{"formula": "InGaZnO4 quenched into the amorphous state at 3 K ps⁻¹", "case": "O atom (bonded to 1 Ga and 2 Zn; 3.32 Å from the defect) at an O vacancy (charge 0; the missing O was bonded to 2 In and 1 Ga; nearest metals Ga at 1.5 Å, In at 1.8 Å, In at 2.4 Å, Zn at 3.2 Å and Zn at 3.2 Å)", "xc": "r2SCAN", "remark": "such values missed their lab check; a learned potential made the glass", "quadrupole coupling C_Q of ¹⁷O [MHz]": 3.67, "field-gradient asymmetry η": 0.17}